| Crystal | Symmetry | Method | Result | experimental value |
|---|---|---|---|---|
| rhombohedral SnZr$_2$N | R-3m | r2SCAN | distance between the nearest zirconium and nitrogen atoms 2.28 angstrom; distance between the nearest zirconium and tin atoms 3.10 angstrom | - |
| GaLiP2Se6 | #163 | r2SCAN+rVV10 | effective mass of electrons 0.24 m_e | - |
| scheelite-type NaIO$_4$ | - | r2SCAN | E$_{form}$ -0.7 eV/atom | formation enthalpy -429.3 kJ/mol (298.15 K) |
| La5Ge3N | I4/mcm | HSE06 | computed band gap 0.0 eV | - |
| tetragonal Ni$_4$ScGe$_2$ | P4$_2$/mnm | r2SCAN | elastic shear modulus 60.4 GPa; elastic modulus 162 GPa; Poisson's ratio 0.34; crystallographic density D$_x$ 7.64 g/cm^3; incompressibility K 164 GPa; universal anisotropy index A^U 0.88 | - |
| orthorhombic Au$_3$Cs$_4$As | Pmm2 | r2SCAN | interband absorption edge 1.24 eV; solar absorptance of an opaque sample 71 %; visible transmittance T$_{vis}$ at a film thickness of 10 nm 50 %; hyperbolic window width 0.00 eV; mean imaginary part of the interband dielectric function from 800 to 2500 nm 1.8 | - |
| rhombohedral VTaMg$_2$O$_6$ | R3 | r2SCAN+U | elastic tensor component C$_{15}$ 8.2 GPa | - |
| Tl2HgMnCl6 | C2/m | HSE06 | largest sphere-integrated Mn moment magnitude 4.45 μ_B | - |